First-principles data

Compound, System, Functional, Remark, Result
amorphous In-Ga-Zn oxide (In:Ga:Zn = 4:2:3), "O atom (bonded to 3 In and 1 Zn at 1.94 to 2.28 Å), defect-free, quenched sample 2", r2SCAN with semicore states, such values missed their lab check; a learned potential made the glass, ¹⁷O C_Q -1.94 MHz
non-crystalline In–Ga–Zn oxide with [In]:[Ga]:[Zn] = 3:1:2, "O atom (bonded to 3 In and 1 Zn at 2.08 to 2.26 Å), defect-free, quenched sample 3", HSE06 on r2SCAN geometries, such values missed their lab check; a learned potential made the glass, ¹⁷O C_Q -2.86 MHz
amorphous InGaZnO4, "O atom (bonded to 3 Ga; 3.80 Å from the defect) at interstitial H (charge +1; as a hydroxyl; nearest metals Zn at 2.5 Å, Zn at 2.5 Å, In at 2.6 Å, Zn at 2.7 Å and Ga at 3.1 Å)", DFT (r2SCAN), such values missed their lab check; a learned potential made the glass; includes a lasting rearrangement of the glass, ¹⁷O C_Q 3.80 MHz; quadrupole asymmetry parameter η 0.20
amorphous In-Zn oxide (In:Zn = 1:2), "O atom (bonded to 4 Zn; 3.39 Å from the defect) at an O vacancy holding two H (charge +2; as one H on metal and a hydroxyl; the missing O was bonded to 2 In and 2 Zn; nearest metals Zn at 2.0 Å, In at 2.1 Å, In at 2.6 Å, Zn at 3.0 Å and Zn at 3.0 Å)", LAK on r2SCAN geometries, such values missed their lab check; a learned potential made the glass, ¹⁷O C_Q 2.87 MHz
amorphous In-Ga-Zn oxide (In:Ga:Zn = 2:3:1), "O atom (bonded to 1 In and 2 Ga; 2.45 Å from the defect) at an O vacancy holding one H (charge -1; as H on metal; the missing O was bonded to 1 In, 2 Ga and 1 Zn; nearest metals Zn at 1.5 Å, Ga at 1.8 Å, Ga at 2.1 Å, Zn at 2.6 Å and In at 3.6 Å)", DFT (r2SCAN), "such values missed their lab check; a learned potential made the glass; metals trap two of the electrons, and in HSE06 such forms are almost never as stable as charge +1", ¹⁷O C_Q 6.40 MHz; quadrupole asymmetry parameter η 0.40
amorphous In-Ga-Zn oxide (In:Ga:Zn = 2:2:1), "O atom (neighbours Ga at 1.78 Å (which has 4 O), In at 2.06 Å (5 O); 2.62 Å from the defect) at interstitial H (charge -1; as H on metal; nearest metals In at 1.8 Å, In at 1.9 Å, Ga at 2.7 Å, Ga at 3.2 Å and In at 3.4 Å)", LAK on r2SCAN geometries, such values missed their lab check; a learned potential made the glass; usually not the lowest form at this charge, ¹⁷O C_Q 4.32 MHz; quadrupole asymmetry parameter η 0.60
amorphous ternary oxide containing indium and zinc in a mole ratio of 2 to 1, "O atom (bonded to 1 In and 2 Zn; 3.26 Å from the defect) at an O vacancy (charge +2; the missing O was bonded to 1 In and 3 Zn; nearest metals Zn at 2.0 Å, Zn at 2.0 Å, Zn at 2.3 Å, In at 2.7 Å and In at 3.3 Å)", DFT (r2SCAN), such values missed their lab check; a learned potential made the glass, ¹⁷O C_Q 4.20 MHz; quadrupole asymmetry parameter η 0.63
amorphous Ga-Zn oxide (Ga:Zn = 5:1), "O atom (bonded to 3 Ga; 2.93 Å from the defect) at an O vacancy (charge +2; the missing O was bonded to 3 Ga; nearest metals Ga at 2.3 Å, Ga at 2.3 Å, Ga at 2.6 Å, Ga at 2.8 Å and Ga at 3.5 Å)", LAK on r2SCAN geometries, such values missed their lab check; a learned potential made the glass, ¹⁷O C_Q 5.94 MHz
amorphous ternary oxide containing indium and zinc in a mole ratio of 1 to 3, "O atom (bonded to 4 Zn; 2.71 Å from the defect) at an O vacancy (charge 0; the missing O was bonded to 2 In and 1 Zn; nearest metals Zn at 1.6 Å, In at 1.9 Å, In at 2.3 Å, Zn at 2.7 Å and Zn at 3.1 Å)", LAK on r2SCAN geometries, such values missed their lab check; a learned potential made the glass; it may ionize in a larger cell, ¹⁷O C_Q 2.87 MHz
non-crystalline In–Ga–Zn oxide with [In]:[Ga]:[Zn] = 1:2:1, "O atom (of a hydroxyl; neighbours Ga at 2.03 Å (which has 5 O), Ga at 2.05 Å (5 O), Zn at 2.22 Å (5 O); H at 0.981 Å; 0.98 Å from the defect) at interstitial H (charge +1; as a hydroxyl; nearest metals Ga at 2.4 Å, Ga at 2.4 Å, Zn at 2.4 Å, Ga at 2.7 Å and Zn at 2.9 Å)", LAK on r2SCAN geometries, such values missed their lab check; a learned potential made the glass, ¹⁷O C_Q -5.55 MHz; quadrupole asymmetry parameter η 0.63
non-crystalline In–Ga–Zn oxide with [In]:[Ga]:[Zn] = 1:3:2, "O atom (bonded to 1 In, 1 Ga and 1 Zn; 3.11 Å from the defect) at an O vacancy holding two H (charge 0; as two H on metals; the missing O was bonded to 2 In, 1 Ga and 1 Zn; nearest metals In at 1.6 Å, Ga at 1.8 Å, Zn at 2.7 Å, In at 3.3 Å and Ga at 3.8 Å)", DFT (r2SCAN), such values missed their lab check; a learned potential made the glass; the structure isn't a minimum in HSE06; includes a lasting rearrangement of the glass, ¹⁷O C_Q 4.98 MHz; quadrupole asymmetry parameter η 0.54
amorphous ternary oxide containing indium and gallium in a mole ratio of 1 to 1, "O atom (bonded to 2 In and 2 Ga; 3.54 Å from the defect) at an O vacancy holding one H (charge -1; as H on metal; the missing O was bonded to 3 In and 1 Ga; nearest metals In at 2.0 Å, Ga at 2.1 Å, In at 2.2 Å, In at 2.4 Å and Ga at 3.2 Å)", DFT (r2SCAN), "such values missed their lab check; a learned potential made the glass; it may ionize in a larger cell; metals trap two of the electrons, and in HSE06 such forms are almost never as stable as charge +1", ¹⁷O C_Q 3.56 MHz; quadrupole asymmetry parameter η 0.65
non-crystalline In–Ga–Zn oxide with [In]:[Ga]:[Zn] = 3:2:1, "O atom (bonded to 2 In, 1 Ga and 1 Zn at 2.00 to 2.35 Å), defect-free, quenched sample 2", HSE06 on r2SCAN geometries, such values missed their lab check; a learned potential made the glass, ¹⁷O C_Q 4.18 MHz